DFT results

Within r²SCAN, (V_As + N) near the interface of cation-terminated In0.5Ga0.5As(001) with overlying Al2O3 (In0.5Ga0.5As side, 2.0 Å from interface 1, i.e. the upper (001) face of In0.5Ga0.5As with cation termination meeting Al2O3) (remark: one site in one model; includes a wider rearrangement of the stack; not checked against measurements) is found to have a binding energy (positive if bound) relative to a free N atom (charge 0 before and after) of 5.47 eV, a binding energy (positive if bound) relative to a free N atom (Fermi level at the VBM of In0.5Ga0.5As) of 5.04 eV, a binding energy (positive if bound) relative to a free N atom (Fermi level at mid-gap of In0.5Ga0.5As) of 5.14 eV and a binding energy (positive if bound) relative to a free N atom (Fermi level at the CBM of In0.5Ga0.5As) of 5.23 eV.
oxygen-vacancy–nitrogen complex near the interface of an amorphous SiO2 film on amorphous InGaZnO4 (2.2 Å into the a-InGaZnO4 from interface 2) was studied in r²SCAN (remark: one site in one model; not checked against measurements), where its binding energy (positive if bound) relative to a free N atom (charge 0 before and after) equals 4.46 eV.
(V_O + N) near the interface of monolayer MoS2 with an overlying amorphous Al2O3 film (1.5 Å into the a-Al2O3 from interface 1) was studied in HSE06+D3(BJ) (remark: one site in one model; not checked against measurements), where its binding energy (positive if bound) relative to a free N atom (charge 0 before and after) equals 5.93 eV.
Within HISS, oxygen-vacancy–nitrogen complex near the interface of an amorphous HfO2 film on amorphous InGaZn4O7 (0.2 Å into the a-HfO2 from interface 1) (remark: one site in one model; includes a wider rearrangement of the stack; not checked against measurements) is found to have a binding energy (positive if bound) relative to a free N atom (charge +1 before and after) of 5.02 eV.